Calculated properties

| Crystal | Symmetry | System | Method | Result |
|---|---|---|---|---|
| O7 P4 Se1 | P-1 | at 6 GPa | rev-vdW-DF2 | d_max from O to its first coordination shell 1.723 Å; dilatation ΔV/V -19.02 % |
| CsRb3Gd4Te8 | R-3m | - | DFT (r2SCAN) | elastic stiffness coefficient c33 49.21 GPa; elastic stiffness coefficient c44 18.95 GPa; largest on-site spin moment 7.060 μB; ν_H 0.251; longitudinal wave speed c_L in a polycrystal 3.084 km s⁻¹; polycrystalline transverse sound velocity 1.779 km s⁻¹ |